Simulation summary

## Ga2SbCl in #187
rSCAN results
DOS within ~0.2 eV of EF: 0.210 states/eV per atom